Computed values

Compound; System; Method; Remark; O 1s binding energy shift in the initial-state approximation, relative to the O mean in the pristine film [eV]; O 1s binding energy shift without final-state effects, relative to the same atom in the absence of the defect [eV]
amorphous InGaZnO4 of low density (5.24 g/cm³); "O atom (bonded to 2 Ga and 1 Zn; to 1 In and 2 Ga without the defect; 2.89 Å from the defect) at interstitial H (charge -1; as a hydroxyl; nearest metals Zn at 2.5 Å, In at 2.5 Å, In at 2.6 Å, Zn at 2.6 Å and In at 3.6 Å)"; r2SCAN; "not checked against measurements; a learned potential made the glass; metals trap two of the electrons, and in HSE06 such forms are almost never as stable as charge +1; includes a lasting rearrangement of the glass; without the cell's charged background, about 0.2 eV higher per unit of positive charge; with the core hole its sign may differ"; 0.34; -0.17